- substitutional Cl on the Ru site at the Σ5(210)[001] symmetric tilt grain boundary of CsCl-type RuAl, 2.51 solutes per nm² of boundary: DFT (r2SCAN) (remark: the solute changed the boundary's structure) closest Cl-Ru approach 2.28 Å, closest Cl-Al approach 2.83 Å, Δδ$_n$ (normal expansion, relative to clean GB) 0.15 Å
- Cl⁺ fragment ion production via e⁻ + TeO$_2$Cl$_2$ → TeO$_2$Cl + Cl⁺ + 2e⁻ in the gas phase: B2GP-PLYP-D3(BJ)//ωB97X-D3(BJ) (remark: not checked against measurements) 0 K thermochemical threshold energy 15.19 eV
- S adatom on freestanding monolayer 2H-MoS$_2$ under 2% biaxial tensile strain: r²SCAN+rVV10 favoured charge state q for E$_F$ in the middle of the gap 0.00 e
- AlH3(N(CH3)3) adsorbed on Al-terminated γ-TiAl(110): detailed balance with unit sticking on rev-vdW-DF2 (remark: this method missed its lab check on binding energies) base-10 logarithm of the desorption rate constant in s⁻¹ at 200 °C -1.9, base-10 logarithm of the desorption rate constant in s⁻¹ at 300 °C 1.5, base-10 logarithm of the desorption rate constant in s⁻¹ at 400 °C 3.9
- Al(CH$_3$)$_2$Cl$_2$* on Al-terminated θ-CuAl$_2$(001): r²SCAN+rVV10//rev-vdW-DF2 (remark: the same calculation in rev-vdW-DF2 missed its lab check; some starts fell apart, so it may be short-lived) formation energy referenced to solid Al and gas-phase CH$_4$, HCl and H$_2$ -2.91 eV
- the reaction CH2C* → CH2* + C* on Co/Si-terminated CoSi(100): optB88-vdW//rev-vdW-DF2 (remark: not checked against measurements; the surface itself rearranges) reaction energy E$_{rxn}$, non-interacting separate adsorbates 0.94 eV
- HfO$_2$ with the monoclinic P21/c structure and 6.25% cationic substitution by Ce, epitaxially strained to the (001) plane of the polar phase at +1% biaxial strain, in its own lowest-energy orientation, single Hf$_{30}$Ce$_2$O$_{64}$ SQS: r²SCAN+rVV10 mean Bader charge on Ce atoms 2.41 e, mean Bader charge on Hf atoms 2.72 e, mean Bader charge on O atoms -1.35 e
- amorphous InGaZnO$_4$ with a low mass density of 5.24 g cm⁻³, Zn atom (bonded to 4 O at 1.95 to 2.03 Å), pristine structure from quench run 6: DFT (r2SCAN) (remark: such values missed their lab check; a learned potential made the glass; the sign means little, as η is near 1) nuclear quadrupole coupling constant C_Q of ⁶⁷Zn -13.9 MHz, η (EFG) 0.96
- Ruddlesden-Popper form of Sr$_4$Ti$_3$O$_{10}$, (001) film at +2% biaxial strain, space group Aea2: r²SCAN+rVV10 (remark: not checked against measurements) O weight at the valence band maximum (VBM) 0.98, Ti contribution to the conduction band minimum 0.90, O contribution to the conduction band minimum 0.06
- the aqueous cleavage of the In-N bond of InCl2(H2O)-NH2 (a cluster model of InN) by acid hydrolysis with H3O⁺, 3 further explicit waters, etchant at 1 mol/L, hydrolysis: LC-ωPBE-D3(BJ)/SMD//B3LYP-D4 (remark: this method missed its lab check; the change with temperature is unreliable; the metal has fewer neighbors than in many solids, so may react far more easily than its film; the metal may hold too few waters; ωB97M-V's barriers on metals are below measured ones) common logarithm of the transition-state theory (TST) rate per bond per second in 1 molar etchant at 80 °C 3.4, common logarithm of the transition-state theory (TST) rate per bond per second in 1 molar etchant at 160 °C 5.1
- (Al, Ta) co-doped rutile TiO$_2$ with 1 Al and 1 Ta on Ti sites in 8 formula units, film orientation: (110), biaxial strain: 0%, space group: Cm, configuration: lowest in energy found, axes: ideal rutile with a ≤ b, conditions: single domain, 0 K, fixed strain: r²SCAN+rVV10 with PBEsol's Born charges and ε∞ (remark: this method missed its lab check; for one orientation of the dopants; the cell is polar, so this may be a frozen ferroelectric's response; undoped rutile TiO2 comes out much too soft) smallest principal value of the zero-frequency dielectric tensor 85.4, median eigenvalue of the static permittivity tensor ε$_s$ 88.9, highest principal value of the static permittivity tensor 146
- adsorbed cyclo-CCHCHCHCHCH on the (211) surface of iridium: rev-vdW-DF2 (remark: this method missed its lab check) E$_{form}$ using CH$_4$ gas and H$_2$ gas as references 4.57 eV